Simulation summary

Formula & Space group & Functional & Result \\
\hline
AgRa2F6 & Cmce & r2SCAN & formation energy from the elements -3.18 eV/atom \\
K4V2O19S4 & P-1 & r2SCAN & NN S–O separation 1.44 Å; NN V–O separation 1.57 Å; NN K–O separation 2.72 Å \\
Cs2CO3 & Pnma & r2SCAN & hole eff. mass (b direction) 7.3 m₀; hole effective mass along the c axis 16 m₀ \\
Sc3CoAl3Si2 & P-62m & r2SCAN & 450 nm reflectance 53 %; 550 nm reflectance 49 %; 633 nm reflectance 52 %; 650 nm reflectance 52 % \\
Ra3Ti2O7 & I4/mmm & r2SCAN shifted to the HSE06 gap & direct absorption onset at α = 1 μm⁻¹ 3.31 eV; computed excess of the optical onset over the energy gap 0.06 eV; direct absorption onset at α = 10 μm⁻¹ 3.99 eV; α_direct at λ = 589 nm 0.00 per μm; ideal solar cell efficiency for a 0.5 μm thick absorber with direct absorption only 1.7 % \\
C8H14AgNO5S & P-1 & HSE06 & computed energy gap 4.31 eV \\
In2Au6Mn & P42/mnm & r2SCAN & Mn 3d contribution to N(EF) in states per eV per Mn atom 0.41; Au 5d contribution to N(EF) in states per eV per Au atom 0.086; In 5s contribution to N(EF) in states per eV per In atom 0.12; In 5p contribution to N(EF) in states per eV per In atom 0.39 \\
Pd4RhFe3 & Pmma & r2SCAN & average QTAIM atomic volume of Fe 11.0 Å3; average QTAIM atomic volume of Rh 15.2 Å3; average QTAIM atomic volume of Pd 15.8 Å3 \\
Hg2CeKBr8 & P-1 & r2SCAN+rVV10 & conduction-band effective mass 0.65 m₀ \\
V5Ta5Ge6 & Amm2 & r2SCAN & magnetic moment per atom 0.00 μB/atom \\
Sn2GaCoTe & P4/mmm & r2SCAN & cell volume per atom 23.0 Å^3/atom \\
Cr6CN3 & P1 & r2SCAN & DOS(EF) 0.24 per eV per atom \\
MnCdCs2Br6 & R-3m & r2SCAN+U+rVV10 & Cs 5p PDOS per atom integrated over occupied states 6.0; band center ε_5p − E_VBM of occupied Cs states -6.97 eV; Cd 4d PDOS per atom integrated over occupied states 10; band center ε_4d − E_VBM of occupied Cd states -7.63 eV; Mn 3d PDOS per atom integrated over occupied states 5.2; band center ε_3d − E_VBM of occupied Mn states -3.21 eV \\
Ba2AuHfTe5 & Cmc21 & r2SCAN+rVV10 & average QTAIM atomic volume of Ba 27.8 Å3; average QTAIM atomic volume of Au 28.5 Å3; average QTAIM atomic volume of Hf 15.5 Å3; average QTAIM atomic volume of Te 40.6 Å3 \\
Sn3Rh4YLa2 & P-4m2 & r2SCAN & NN Rh–Sn separation 2.61 Å; NN Y–Rh separation 2.78 Å; NN La–Sn separation 3.39 Å \\
Na4PbGe2Se6 & C2 & r2SCAN+rVV10 & NN Ge–Se separation 2.36 Å; NN Na–Se separation 2.97 Å; NN Pb–Se separation 3.09 Å \\